First-principles data

Calculations on cubic CoRu in Pm-3m with r2SCAN yield a net spin moment of 1.73 μB per atom.
Calculations on monoclinic TaVO4 in P21 with SCAN yield a net spin moment of 0.33 μB per atom.
Calculations on CoRuPt2Ni4 in Pmmm with LDA yield a net spin moment of 0.28 μB per atom.
With PBE, we obtain for tetragonal Bi2MnCa in P4/nmm (+1.5% shear deformation between [110] and [001]) (remark: not the ground state) a net spin moment of 0.93 μB per atom.